DFT results

r2SCAN gives Ru on the Co site in Sn2AuCo (P-3m1) (sublattice concentration 1/9) a substitution energy of -0.1 eV.